Relaxed structures from a DFT study of La at the coincidence interface of Cu(111) with Ru(0001)

They can include metastable forms and reference structures, such as a clean host or a free molecule. Learned potentials proposed many of the starting structures, and made any amorphous part.

A slab (Cu90LaRu48), relaxed in r2SCAN with the first 25 atoms held:
139
Lattice="8.8487 2.1895 0 -6.3205 6.5684 0 0 0 34.05" pbc="T T F"
Ru 1.866 1.82 12.896
Ru -0.639 2.51 12.896
Ru 6.286 2.876 12.884
Ru 3.737 3.631 12.874
Ru 1.248 4.398 12.884
Ru -1.245 5.075 12.879
Ru 5.706 5.415 12.874
Ru -3.764 5.81 12.884
Ru 3.176 6.228 12.874
Ru -6.305 6.564 12.896
Ru 0.625 6.947 12.879
Ru -1.93 7.631 12.879
Cu 0.414 1.442 15.114
Cu 5.542 1.466 15.132
Cu 0.399 5.747 15.132
Cu -2.17 5.871 15.132
Cu 3.009 1.429 15.15
Cu 1.751 3.516 15.176
Cu -0.872 3.696 15.15
Cu 6.798 3.752 15.176
Cu -4.779 5.815 15.176
Cu 1.633 7.959 15.15
Cu 4.342 3.646 15.269
Cu -3.458 3.742 15.269
Cu 2.887 5.697 15.269
La -1.289 5.091 4.237
Ru 3.35 2.175 6.502
Ru 0.83 2.899 6.499
Ru 7.778 3.258 6.501
Ru -1.711 3.575 6.469
Ru 5.259 3.987 6.505
Ru 2.733 4.733 6.505
Ru 0.252 5.467 6.467
Ru -2.367 6.225 6.467
Ru 4.625 6.549 6.504
Ru -4.856 6.926 6.502
Ru 2.107 7.276 6.502
Ru -0.431 8.011 6.496
Ru 1.891 1.802 8.614
Ru -0.637 2.537 8.625
Ru 6.312 2.909 8.608
Ru 3.78 3.633 8.603
Ru 1.252 4.355 8.617
Ru -1.274 5.088 8.614
Ru 5.675 5.459 8.618
Ru -3.802 5.813 8.62
Ru 3.146 6.184 8.606
Ru 0.619 6.92 8.609
Ru -1.901 7.647 8.613
Ru 2.519 8.741 8.609
Ru 3.36 2.174 10.774
Ru 0.833 2.907 10.777
Ru 7.786 3.259 10.78
Ru -1.69 3.63 10.774
Ru 5.253 3.988 10.787
Ru 2.731 4.733 10.786
Ru 0.202 5.463 10.752
Ru -2.318 6.185 10.753
Ru 4.636 6.55 10.785
Ru -4.851 6.916 10.779
Ru 2.101 7.285 10.773
Ru -0.432 8.005 10.751
Cu 1.682 0.729 17.214
Cu 0.393 2.889 17.213
Cu 8.015 2.884 17.213
Cu -0.877 5.096 17.229
Cu 0.42 7.25 17.23
Cu -2.094 7.296 17.229
Cu -2.121 2.917 17.259
Cu 2.962 2.894 17.257
Cu 5.521 2.888 17.27
Cu 1.644 5.048 17.27
Cu -3.395 5.136 17.271
Cu 4.207 5.087 17.314
Cu 2.93 7.26 17.258
Cu -0.854 2.155 19.301
Cu 1.67 2.169 19.299
Cu 4.213 2.168 19.315
Cu 6.749 2.151 19.311
Cu 0.392 4.345 19.308
Cu 2.933 4.35 19.331
Cu 5.476 4.349 19.333
Cu -2.124 4.359 19.317
Cu -5.9 6.543 19.3
Cu -0.854 6.542 19.305
Cu 1.674 6.532 19.315
Cu 4.205 6.55 19.332
Cu -3.377 6.563 19.312
Cu 0.41 1.427 21.37
Cu 2.937 1.433 21.375
Cu 5.466 1.429 21.376
Cu -3.382 3.621 21.387
Cu -0.86 3.616 21.376
Cu 1.667 3.616 21.375
Cu 4.202 3.62 21.383
Cu 6.733 3.615 21.38
Cu -4.644 5.811 21.381
Cu -2.121 5.811 21.383
Cu 0.403 5.805 21.375
Cu 2.936 5.808 21.384
Cu 1.678 7.994 21.376
Cu 1.676 0.693 23.438
Cu -2.122 2.892 23.443
Cu 0.406 2.884 23.437
Cu 2.935 2.885 23.436
Cu 5.462 2.887 23.441
Cu 7.992 2.885 23.438
Cu -0.862 5.076 23.45
Cu 1.665 5.073 23.436
Cu 4.197 5.079 23.442
Cu -2.122 7.263 23.449
Cu 0.4 7.262 23.437
Cu 2.933 7.264 23.441
Cu -3.384 5.078 23.454
Cu -0.865 2.149 25.489
Cu 1.667 2.144 25.485
Cu 4.197 2.141 25.497
Cu 6.726 2.145 25.488
Cu 0.395 4.34 25.496
Cu 2.931 4.338 25.487
Cu 5.463 4.341 25.488
Cu -2.125 4.362 25.536
Cu -5.914 6.531 25.489
Cu -3.369 6.517 25.534
Cu -0.881 6.517 25.531
Cu 1.663 6.529 25.485
Cu 4.202 6.533 25.5
Cu 0.407 1.409 27.538
Cu 2.92 1.44 27.508
Cu 5.471 1.439 27.509
Cu -3.403 3.586 27.511
Cu -0.848 3.585 27.511
Cu 1.663 3.612 27.536
Cu 4.192 3.601 27.537
Cu 6.728 3.613 27.538
Cu -4.677 5.795 27.511
Cu 0.427 5.794 27.506
Cu 2.937 5.796 27.537
Cu 1.659 7.985 27.536

A slab (Cu91LaRu48), relaxed in r2SCAN with the first 25 atoms held:
140
Lattice="8.8487 2.1895 0 -6.3205 6.5684 0 0 0 34.05" pbc="T T F"
Ru 1.866 1.82 12.896
Ru -0.639 2.51 12.896
Ru 6.286 2.876 12.884
Ru 3.737 3.631 12.874
Ru 1.248 4.398 12.884
Ru -1.245 5.075 12.879
Ru 5.706 5.415 12.874
Ru -3.764 5.81 12.884
Ru 3.176 6.228 12.874
Ru -6.305 6.564 12.896
Ru 0.625 6.947 12.879
Ru -1.93 7.631 12.879
Cu 0.414 1.442 15.114
Cu 5.542 1.466 15.132
Cu 0.399 5.747 15.132
Cu -2.17 5.871 15.132
Cu 3.009 1.429 15.15
Cu 1.751 3.516 15.176
Cu -0.872 3.696 15.15
Cu 6.798 3.752 15.176
Cu -4.779 5.815 15.176
Cu 1.633 7.959 15.15
Cu 4.342 3.646 15.269
Cu -3.458 3.742 15.269
Cu 2.887 5.697 15.269
Ru 3.356 2.174 6.508
Ru 0.827 2.9 6.508
Ru 7.785 3.263 6.508
Ru -1.699 3.627 6.507
Ru 5.254 3.995 6.51
Ru 2.727 4.726 6.511
Ru 0.198 5.454 6.504
Ru -2.33 6.186 6.505
Ru 4.624 6.549 6.511
Ru -4.856 6.917 6.508
Ru 2.098 7.28 6.507
Ru -0.433 8.009 6.504
Ru 1.885 1.807 8.612
Ru -0.643 2.535 8.612
Ru 6.309 2.902 8.607
Ru 3.78 3.632 8.605
Ru 1.255 4.361 8.606
Ru -1.275 5.088 8.599
Ru 5.677 5.453 8.604
Ru -3.803 5.819 8.606
Ru 3.152 6.186 8.604
Ru 0.624 6.916 8.599
Ru -1.909 7.646 8.599
Ru 2.519 8.74 8.612
Ru 3.361 2.171 10.775
Ru 0.833 2.907 10.78
Ru 7.784 3.262 10.781
Ru -1.691 3.63 10.775
Ru 5.255 3.99 10.788
Ru 2.728 4.734 10.787
Ru 0.201 5.462 10.753
Ru -2.318 6.185 10.753
Ru 4.636 6.55 10.787
Ru -4.848 6.915 10.78
Ru 2.1 7.283 10.775
Ru -0.432 8.005 10.754
Cu 1.681 0.729 17.212
Cu 0.39 2.89 17.211
Cu 8.014 2.884 17.215
Cu -0.879 5.097 17.23
Cu -2.095 7.297 17.228
Cu 0.42 7.251 17.228
Cu -2.122 2.917 17.26
Cu 2.961 2.894 17.258
Cu 5.52 2.889 17.273
Cu 1.643 5.048 17.269
Cu -3.395 5.137 17.27
Cu 4.206 5.086 17.314
Cu 2.929 7.261 17.259
Cu -0.857 2.154 19.305
Cu 1.665 2.17 19.294
Cu 4.212 2.17 19.317
Cu 6.749 2.153 19.316
Cu 0.389 4.345 19.307
Cu 2.933 4.35 19.329
Cu 5.476 4.35 19.339
Cu -2.126 4.36 19.317
Cu -5.9 6.545 19.301
Cu -0.852 6.548 19.299
Cu 1.676 6.535 19.313
Cu 4.208 6.55 19.329
Cu -3.379 6.565 19.309
Cu 0.405 1.423 21.376
Cu 2.928 1.435 21.37
Cu 5.464 1.432 21.382
Cu -3.379 3.618 21.396
Cu -0.863 3.614 21.378
Cu 1.663 3.613 21.368
Cu 4.2 3.616 21.39
Cu 6.731 3.613 21.396
Cu -4.643 5.807 21.375
Cu -2.118 5.817 21.371
Cu 0.403 5.809 21.365
Cu 2.941 5.807 21.378
Cu 1.679 7.995 21.378
Cu 1.665 0.679 23.439
Cu 0.397 2.876 23.435
Cu 2.926 2.882 23.439
Cu -3.369 5.085 23.444
Cu -0.863 5.08 23.434
Cu 1.667 5.075 23.409
Cu 4.206 5.075 23.445
Cu -2.14 7.28 23.438
Cu 0.402 7.273 23.435
Cu 2.94 7.265 23.44
Cu -2.12 2.884 23.471
Cu 5.459 2.889 23.47
Cu 7.989 2.881 23.467
Cu -0.859 2.149 25.539
Cu 1.657 2.116 25.465
Cu 6.719 2.147 25.538
Cu 4.182 2.165 25.537
Cu -2.109 4.342 25.537
Cu 0.4 4.337 25.457
Cu 2.929 4.341 25.462
Cu 5.456 4.343 25.542
Cu -5.927 6.513 25.536
Cu -3.392 6.53 25.533
Cu 1.663 6.53 25.46
Cu 4.227 6.541 25.471
Cu -0.891 6.553 25.461
Cu 1.661 3.551 27.471
Cu 0.35 5.824 27.462
Cu 2.974 5.818 27.473
Cu 0.395 1.404 27.589
Cu 2.917 1.417 27.584
Cu 5.448 1.424 27.586
Cu -3.381 3.608 27.59
Cu -0.835 3.621 27.621
Cu 4.163 3.623 27.622
Cu 6.72 3.604 27.581
Cu -4.654 5.785 27.584
Cu -2.124 5.803 27.584
Cu 1.661 7.949 27.621
La 1.641 5.073 29.695

A slab (Cu91LaRu48), relaxed in r2SCAN with the first 25 atoms held:
140
Lattice="8.8487 2.1895 0 -6.3205 6.5684 0 0 0 34.05" pbc="T T F"
Ru 1.866 1.82 12.896
Ru -0.639 2.51 12.896
Ru 6.286 2.876 12.884
Ru 3.737 3.631 12.874
Ru 1.248 4.398 12.884
Ru -1.245 5.075 12.879
Ru 5.706 5.415 12.874
Ru -3.764 5.81 12.884
Ru 3.176 6.228 12.874
Ru -6.305 6.564 12.896
Ru 0.625 6.947 12.879
Ru -1.93 7.631 12.879
Cu 0.414 1.442 15.114
Cu 5.542 1.466 15.132
Cu 0.399 5.747 15.132
Cu -2.17 5.871 15.132
Cu 3.009 1.429 15.15
Cu 1.751 3.516 15.176
Cu -0.872 3.696 15.15
Cu 6.798 3.752 15.176
Cu -4.779 5.815 15.176
Cu 1.633 7.959 15.15
Cu 4.342 3.646 15.269
Cu -3.458 3.742 15.269
Cu 2.887 5.697 15.269
Ru 3.356 2.174 6.508
Ru 0.828 2.9 6.508
Ru 7.785 3.263 6.508
Ru -1.699 3.627 6.508
Ru 5.254 3.995 6.51
Ru 2.727 4.726 6.51
Ru 0.198 5.454 6.504
Ru -2.33 6.185 6.505
Ru 4.624 6.549 6.511
Ru -4.856 6.917 6.508
Ru 2.098 7.28 6.507
Ru -0.433 8.009 6.505
Ru 1.885 1.807 8.612
Ru -0.643 2.535 8.612
Ru 6.309 2.902 8.607
Ru 3.78 3.632 8.605
Ru 1.255 4.361 8.606
Ru -1.275 5.088 8.599
Ru 5.677 5.453 8.605
Ru -3.803 5.819 8.607
Ru 3.152 6.186 8.604
Ru 0.624 6.916 8.599
Ru -1.909 7.646 8.599
Ru 2.519 8.74 8.612
Ru 3.361 2.171 10.775
Ru 0.833 2.907 10.78
Ru 7.784 3.262 10.781
Ru -1.691 3.63 10.775
Ru 5.255 3.99 10.788
Ru 2.728 4.734 10.787
Ru 0.201 5.462 10.753
Ru -2.319 6.185 10.753
Ru 4.636 6.55 10.787
Ru -4.848 6.915 10.78
Ru 2.1 7.283 10.775
Ru -0.432 8.005 10.754
Cu 1.68 0.729 17.213
Cu 0.391 2.89 17.212
Cu 8.014 2.883 17.212
Cu -0.878 5.098 17.228
Cu -2.095 7.298 17.228
Cu 0.419 7.251 17.23
Cu -2.124 2.917 17.258
Cu 2.961 2.895 17.259
Cu 5.519 2.889 17.274
Cu 1.643 5.048 17.269
Cu -3.396 5.138 17.271
Cu 4.206 5.088 17.314
Cu 2.93 7.261 17.258
Cu -0.857 2.153 19.297
Cu 1.667 2.171 19.295
Cu 4.212 2.17 19.321
Cu 6.749 2.152 19.316
Cu 0.391 4.346 19.307
Cu -2.126 4.361 19.313
Cu 2.934 4.352 19.331
Cu 5.474 4.35 19.339
Cu -5.903 6.544 19.299
Cu -0.854 6.546 19.302
Cu 1.677 6.534 19.312
Cu -3.379 6.568 19.311
Cu 4.207 6.551 19.333
Cu 0.405 1.423 21.366
Cu 2.929 1.437 21.38
Cu 5.465 1.428 21.383
Cu -3.38 3.622 21.393
Cu -0.864 3.612 21.366
Cu 1.667 3.616 21.37
Cu 4.201 3.619 21.395
Cu 6.731 3.611 21.387
Cu -4.646 5.813 21.377
Cu -2.125 5.815 21.372
Cu 0.405 5.807 21.366
Cu 2.941 5.807 21.385
Cu 1.679 7.988 21.38
Cu 1.661 0.69 23.447
Cu 0.401 2.879 23.42
Cu 2.932 2.89 23.45
Cu 7.99 2.869 23.446
Cu -0.865 5.078 23.419
Cu 1.671 5.076 23.423
Cu -2.137 7.275 23.445
Cu 0.402 7.264 23.445
Cu -2.122 2.881 23.45
Cu 5.462 2.885 23.465
Cu -3.392 5.088 23.451
Cu 4.21 5.083 23.455
Cu 2.945 7.264 23.451
Cu -0.858 2.126 25.477
Cu 1.66 2.135 25.478
Cu 6.719 2.139 25.533
Cu 4.184 2.158 25.534
Cu 0.4 4.339 25.453
Cu 5.468 4.342 25.537
Cu -2.138 4.351 25.478
Cu 2.945 4.356 25.482
Cu -5.921 6.526 25.536
Cu -3.394 6.533 25.535
Cu -0.886 6.536 25.474
Cu 1.681 6.533 25.477
Cu 4.198 6.53 25.54
Cu -0.919 3.573 27.474
Cu 1.715 3.574 27.477
Cu 0.399 5.857 27.47
Cu 0.4 1.448 27.609
Cu 2.925 1.406 27.59
Cu 5.452 1.413 27.584
Cu -3.4 3.613 27.594
Cu 4.191 3.609 27.588
Cu 6.723 3.602 27.586
Cu -4.657 5.795 27.582
Cu -2.102 5.778 27.607
Cu 2.898 5.78 27.608
Cu 1.674 7.987 27.59
La 0.392 4.347 29.688
